Calculated properties

Compound  Space group  Theory  Remark  Formation energy [eV per atom]
Pt3Ru5  #187  hybrid DFT (HSE06)  doubtful: it includes the strain energy of another functional's geometry  0.0
ZnMo4SiC2  #187  SOGGA11  -  -0.2
Cu4IrHf  #216  PET-OMat-S (machine-learned potential)  -  -0.3
Zr4CN3  Pmmm  DFT (LDA)  -  -1.9
Ta2Rh  I4/mcm  vdW-DF-C09  doubtful: it includes the strain energy of another functional's geometry  -0.3
Rb3As  #225  PET-OMAD-S (machine-learned potential)  -  -0.2
In4P2BiSb  P-4m2  r²SCAN+rVV10  doubtful: it includes the strain energy of another functional's geometry  -0.2
LuLaCs2S4  #164  DFT-PBEsol  -  -1.9
HfBa6O8  #225  OFR2  -  -2.9
KLaTi2O6  Imm2  DFT (LDA)  doubtful: it includes the strain energy of another functional's geometry  -3.4
GaInCuAuSe4  #82  optPBE-vdW  -  -0.4
Al2Ga2PAsSb2  Amm2  SevenNet-0 (machine-learned potential)  -  -0.3